Calculations on NiSi (MnP-type), (011) twin boundary, Cl on Ni site (areal solute density 1/0.66 nm⁻²) with r2SCAN meta-GGA (remark: not checked against measurements) yield a lowest segregation energy, referenced to a substitutional site in bulk NiSi (negative values favour segregation) of -0.72 eV.